hybrid DFT (HSE06) predicts that Li on Ga's site next to Sn on Ga's site in wurtzite GaN in P63mc (charge 0, spin 1/2, about C1 symmetry, nucleus: Ga with 4 N at 1.94 to 1.95 Å, 3.51 Å from the atom with the most spin) has a quadrupole coupling eQVzz/h of ⁶⁹Ga of 1.24 MHz, a field-gradient asymmetry η of 0.63, a net spin on the atom (in its Voronoi cell) of -0.002 electrons, a net s spin on the atom (in its PAW sphere) of -0.001 electrons and a net p spin on the atom (in its PAW sphere) of -0.001 electrons.